Task: estimate the r²SCAN result for Be_{i}–Ca_{Ga} in GaN (gallium(III) nitride) (charge state +1) (remark: such values missed their lab check, which had only other elements).
Answer: initial-state Ga 2p binding-energy shift from the perfect crystal (mean over 2 atoms 2.0 Å from the defect's centre) 0.97 eV, initial-state Ga 2p binding-energy shift from the perfect crystal (one atom 2.2 Å from the defect's centre) 0.63 eV, initial-state Ga 2p binding-energy shift from the perfect crystal (mean over 2 atoms 3.8 Å from the defect's centre) 0.77 eV and initial-state Ga 2p binding-energy shift from the perfect crystal (one atom 3.9 Å from the defect's centre) 1.13 eV